Within HSE06-D3(BJ)//r²SCAN+rVV10, the reaction butanal → butanal* (bound by its C and its O, with one of the surface's OH pulled off it and onto the C in the product's settled form) on amorphous Al2O3 film surface with an areal OH density of 7.2/nm² (cell footprint 1.11 nm²) (remark: r2SCAN+rVV10 missed its lab check on barriers; one patch of a glass that a learned potential made; the slab has a lower form) is found to have a transition-state level, with the zero of energy at the separated reactants of 0.29 eV.
Within rev-vdW-DF2//r²SCAN+rVV10, the reaction O-H* + HfCpCl3 → O-Hf(C5H5)Cl2* + HCl (HfCpCl3 = trichloro(cyclopentadienyl)hafnium) at a full inhibitor layer of acetylacetone (enol) (bound by Hacac + OH* → C5H7O2* + H2O; 3.3 per nm²) on amorphous HfO2 film surface with an areal OH density of 6.7/nm² (cell footprint 1.19 nm²) (remark: not checked against measurements; a surface atom is drawn up, over an unknown barrier; one patch of a glass that a learned potential made) is found to have a reaction energy from the separated reactants to the separated products of 1.50 eV.
Within transition-state theory on optB88-vdW//r²SCAN+rVV10, the reaction C8H18O3P* + H2 → OctPO3H2 + H* at a full inhibitor layer of octylphosphonic acid (bound by OctPO3H2 → PC8H18O3* + ½ H2; 5.4 per nm²) on bare Cu(111) (1.48 nm² cell, gas at 10 Pa) (remark: r2SCAN+rVV10 missed its lab check on layers' densities and losses; a higher saddle may lie on the way) is found to have a common logarithm of the rate coefficient for the reverse process (per second) at 250 °C of 8.5 and a log10 γ (γ = reaction probability per collision) at 250 °C of -12.7.
The reaction CoCp(CO)2 → Co(C5H5)(CO)* + CO* (CoCp(CO)2 = dicarbonyl(cyclopentadienyl)cobalt) at a full inhibitor layer of aniline (bound by aniline → C6H6N* + ½ H2; 2.0 per nm²), less one molecule per cell, on bare cobalt(0001) (cell footprint 1.47 nm²) was studied in optB88-vdW//r²SCAN+rVV10 (remark: not checked against measurements), where its adsorbed-product state energy with respect to the isolated reactants equals -3.29 eV.
Within RPBE//r²SCAN+rVV10, the reaction F* + Hf(NMe2)4 → NMe2* + HfF(NMe2)3 (Hf(NMe2)4 = tetrakis(dimethylamido)hafnium) on TiN(111), with a full layer of F in the places of the next N (0.93 nm² cell) (remark: not checked against measurements; the gaseous product is hardly bound there; the product isn't quite the equation's) is found to have an adsorbed-product state energy with respect to the isolated reactants of 3.18 eV.
Within transition-state theory on r²SCAN+rVV10, the reaction C4H7O* + H2O → butanal + OH* at a full inhibitor layer of butanal (bound by butanal → C4H7O* + ½ H2; 5.4 per nm²) on bare platinum(111) (1.67 nm² slab cell, gas phase at 10 Pa) (remark: this method missed its lab check on layers' densities and losses; other bonds change too) is found to have an Ea for desorption of the gaseous product (Arrhenius, 250 °C) of 0.90 eV, a log10(A_des / s⁻¹) for the gaseous product at 250 °C of 17.6 and a lg(k_des/s⁻¹) for gaseous product desorption, T = 250 °C of 8.9.
Within transition-state theory on rev-vdW-DF2//r²SCAN+rVV10, the reaction [C7H18NO2Si]* + Ru(tmm)(CO)3 → [C7H18NO2Si]Ru(tmm)(CO)2* + CO (Ru(tmm)(CO)3 = tricarbonyl(trimethylenemethane)ruthenium) at a full inhibitor layer of (3-aminopropyl)triethoxysilane (bound by APTES + H* → SiC7H18NO2* + C2H6O; 0.7 per nm²) on methylated amorphous SiO2 (a model of SiOCH), with 2.8 Si-CH3 and 1.4 OH per nm² (1.45 nm² cell, gas at 10 Pa) (remark: not checked against measurements; one patch of a glass that a learned potential made; the slab may have a lower form; with estimated vibrations) is found to have an Ea for desorption of the gaseous product (Arrhenius, 250 °C) of 0.14 eV and a lg(k_des/s⁻¹) for gaseous product desorption, T = 250 °C of 12.6.
The reaction Ru(EtCp)2 → C14H17Ru* + H* (by C-H scission; Ru(EtCp)2 = bis(ethylcyclopentadienyl)ruthenium) at a full inhibitor layer of butyl(dimethylamino)dimethylsilane (bound by SiMe2(nBu)(NMe2) → SiC8H20N* + ½ H2; 1.9 per nm²) on bare ruthenium(0001) (1.57 nm² slab cell, gas phase at 10 Pa) was studied in transition-state theory on rev-vdW-DF2//r²SCAN+rVV10 (remark: not checked against measurements; an unconfirmed saddle; assumes that the H is carried off; the inhibitors move aside, over an unknown barrier; with estimated vibrations), where its base-10 logarithm of the per-site net rate in s⁻¹ at 150 °C, assuming no competing reactions equals -4.7, its base-10 logarithm of the per-site net rate in s⁻¹ at 250 °C, assuming no competing reactions equals -4.1 and its base-10 logarithm of the per-site net rate in s⁻¹ at 350 °C, assuming no competing reactions equals -3.7.
The reaction Ru(tmm)(CO)3 → Ru(tmm)(CO)2* + CO (Ru(tmm)(CO)3 = tricarbonyl(trimethylenemethane)ruthenium) at a full inhibitor layer of butanethiol (bound by BuSH + OH* → C4H9S* + H2O; 4.1 per nm²), less one molecule per cell, on a-MoO3 surface (4.1 OH nm⁻²) representing the native oxide of molybdenum (1.46 nm² slab cell, gas phase at 10 Pa) was studied in transition-state theory on optB88-vdW//r²SCAN+rVV10 (remark: not checked against measurements; from a constrained structure, not a true saddle; one patch of a glass that a learned potential made; with estimated vibrations), where its base-10 logarithm of the per-site net rate in s⁻¹ at 150 °C, assuming no competing reactions equals -13.3, its base-10 logarithm of the per-site net rate in s⁻¹ at 250 °C, assuming no competing reactions equals -10.7 and its base-10 logarithm of the per-site net rate in s⁻¹ at 350 °C, assuming no competing reactions equals -8.9.
Within transition-state theory on HSE06-D3(BJ)//r²SCAN+rVV10, the reaction MoH(C5H5)2* + H2 → MoH2(C5H5)* + CpH on β-Si3N4(0001) with 6.0 OH and 6.0 NH per nm², carrying the product of O-H* + MoCp2H2 → O-MoH(C5H5)2* + H2 (1.50 nm² cell, gas at 10 Pa) (remark: not checked against measurements; the slab has a lower form; with estimated vibrations) is found to have a log10 of the forward rate constant from the adsorbed state (s⁻¹) at 250 °C of -10.4.
The initial uptake of Si3H8 with no inhibitor on Si0.5Ge0.5(100)-(2×1) surface with one H per dimer atom versus an amorphous SiO2 surface with 4.1 OH per nm² (10 Pa precursor partial pressure) was studied in transition-state theory on ωB97M-V//r²SCAN+rVV10 (no better than guessing on published processes) (remark: r2SCAN+rVV10 missed its lab check on sticking probabilities; first steps on ideal surfaces, not a film's selectivity; one patch of a glass that a learned potential made; the slab has a lower form; this approach missed its lab check on selectivity), where its log10 of the uptake rate on SiGe:H relative to that on SiO2, 400 °C equals -2.5, its log10 of the uptake rate on SiGe:H relative to that on SiO2, 500 °C equals -2.0 and its log10 of the uptake rate on SiGe:H relative to that on SiO2, 600 °C equals -2.1.
Within transition-state theory on r²SCAN+rVV10, the reaction O-H* + MoO2Cl2 → O-MoO2Cl* + HCl at a full inhibitor layer of butylphosphonic acid (bound by BuPO3H2 + OH* → PC4H10O3* + H2O; 1.4 per nm²) on amorphous WO3 with 4.1 OH/nm² (model of the native oxide on W) (1.46 nm² slab cell, gas phase at 10 Pa) (remark: not checked against measurements; one patch of a glass that a learned potential made; with estimated vibrations) is found to have an Ea for desorption of the gaseous product (Arrhenius, 400 °C) of 0.36 eV, a log10(A_des / s⁻¹) for the gaseous product at 400 °C of 15.7 and a lg(k_des/s⁻¹) for gaseous product desorption, T = 400 °C of 13.0.
The reaction MoCl5 → MoCl5* (in which the surface's Si-Si bond parts) on Si(100)-2×1 fully covered by H–Si–Si–NH2 dimers with the same orientation along the row (1.18 nm² slab cell, gas phase at 10 Pa) was studied in transition-state theory on optB88-vdW//r²SCAN+rVV10 (remark: r2SCAN+rVV10 missed its lab check on sticking probabilities; includes a rearrangement of the surface; other bonds change too; the adsorbed molecule has a nearly broken bond; the product can fall back, so it assumes a further step that takes 1 s; with estimated vibrations), where its base-10 logarithm of the per-site net rate in s⁻¹ at 150 °C, assuming no competing reactions equals -7.4, its base-10 logarithm of the per-site net rate in s⁻¹ at 250 °C, assuming no competing reactions equals -6.2, its base-10 logarithm of the per-site net rate in s⁻¹ at 350 °C, assuming no competing reactions equals -5.8 and its base-10 logarithm of the per-site net rate in s⁻¹ at 450 °C, assuming no competing reactions equals -6.9.
Bis(ethylbenzene)molybdenum adsorbed on a full inhibitor layer of butanethiol (bound by BuSH → C4H9S* + ½ H2; 6.1 per nm²), less one molecule per cell, on bare tungsten(110) (cell footprint 1.48 nm²) was studied in transition-state theory on r²SCAN+rVV10 (remark: not checked against measurements; a structure isn't fully relaxed; the reference layer relaxed to a lower form; with estimated vibrations), where its log10 of the molecular desorption rate constant in s⁻¹ at 150 °C equals 12.4.
Within transition-state theory on r²SCAN+rVV10, the reaction C4H9S* + H2 → BuSH + H* at a full inhibitor layer of butanethiol (bound by BuSH → C4H9S* + H*; 5.1 per nm²) on clean C54-TiSi2(001) (1.57 nm² slab cell, gas phase at 10 Pa) (remark: this method missed its lab check on layers' densities and losses; the slab has a lower form) is found to have an Ea for desorption of the gaseous product (Arrhenius, 250 °C) of 1.33 eV, a log10(A_des / s⁻¹) for the gaseous product at 250 °C of 18.1 and a lg(k_des/s⁻¹) for gaseous product desorption, T = 250 °C of 5.3.
Within ωB97M-V//r²SCAN+rVV10, the reaction O-[C3H9Si]* + HfCl4 → O-HfCl3* + [C3H9Si]Cl at a full inhibitor layer of (dimethylamino)trimethylsilane (bound by SiMe3(NMe2) + H* → SiC3H9* + C2H7N; 3.3 per nm²) on Si0.5Ge0.5(100), with OH on each dimer's Si and H on its Ge, on alternate sides of the row (1.22 nm² cell) (remark: not checked against measurements; a higher saddle may lie on the way; one random arrangement of the alloy) is found to have a transition-state level, with the zero of energy at the separated reactants of 2.07 eV and a surface reaction barrier starting from the adsorbed state of 2.48 eV.
The reaction Ta(NMe2)5 → Ta(NMe2)4* + NMe2* (Ta(NMe2)5 = pentakis(dimethylamido)tantalum) on clean c-TaN(100), distorted (1.54 nm² slab cell, gas phase at 10 Pa) was studied in transition-state theory on optB88-vdW//r²SCAN+rVV10 (remark: r2SCAN+rVV10 missed its lab check on sticking probabilities; a higher saddle may lie on the way; a structure isn't fully relaxed; its electronic state is in doubt; the adsorbed molecule has a nearly broken bond; the ideal slab's distortion is peculiar to this cell; the saddle covers only part of the step; the saddle may be that of another motion), where its Ea(from adsorbed state, 250 °C) in the Arrhenius rate law equals 0.11 eV and its log10 of the forward rate constant from the adsorbed state (s⁻¹) at 250 °C equals 11.8.
Within transition-state theory on rev-vdW-DF2//r²SCAN+rVV10, the reaction AlCl3 → AlCl* + Cl* + Cl* (in which further bonds part too) on bare molybdenum(110) (1.12 nm² slab cell, gas phase at 10 Pa) (remark: this method missed its lab check on sticking probabilities; other bonds change too; the saddle may be that of another motion; with estimated vibrations) is found to have a base-10 logarithm of the per-site net rate in s⁻¹ at 150 °C, assuming no competing reactions of 4.3, a base-10 logarithm of the per-site net rate in s⁻¹ at 250 °C, assuming no competing reactions of 4.3, a base-10 logarithm of the per-site net rate in s⁻¹ at 350 °C, assuming no competing reactions of 4.3 and a base-10 logarithm of the per-site net rate in s⁻¹ at 450 °C, assuming no competing reactions of 4.2.
The reaction Ru(EtCp)2 → Ru(EtCp)* + EtCp* (Ru(EtCp)2 = bis(ethylcyclopentadienyl)ruthenium) at a full inhibitor layer of aniline (bound by aniline + OH* → C6H6N* + H2O; 4.9 per nm²), less one molecule per cell, on hydroxylated (0001) surface of wurtzite ZnO with 5.6 bridging OH groups per nm² (1.44 nm² slab cell, gas phase at 10 Pa) was studied in transition-state theory on HSE06-D3(BJ)//r²SCAN+rVV10 (remark: not checked against measurements; a structure isn't fully relaxed; a surface atom is drawn up, over an unknown barrier; from a constrained structure, not a true saddle; the polar slab has an unscreened field; with estimated vibrations), where its log10 of the forward rate constant from the adsorbed state (s⁻¹) at 250 °C equals -74.7.
Within transition-state theory on optB88-vdW//r²SCAN+rVV10, H2 adsorbed on Cu2O(100) with 5.6 bridging OH per nm² (a model of copper's native oxide), carrying the product of Ru(C6H6)(chd) → C12H13Ru* + H* (by C-H scission, and then H2O leaves to the gas, taking the surface's OH with it) (cell footprint 1.43 nm²) (remark: not checked against measurements; the precursor's own reaction is doubtful) is found to have a log10 of the molecular desorption rate constant in s⁻¹ at 150 °C of 12.8, a log10 of the molecular desorption rate constant in s⁻¹ at 250 °C of 12.9, a log10 of the molecular desorption rate constant in s⁻¹ at 350 °C of 13.0 and a log10 of the molecular desorption rate constant in s⁻¹ at 450 °C of 13.0.